DFT results

DFT-r2SCAN run on Ba3Au2Ge4, thin film exposing the (001) face, ca. 9 Å thick, in the ordered crystal's own setting, outermost Ba sites occupied by La finished: density of states within about 0.2 eV of the Fermi energy = 0.731 states/eV per atom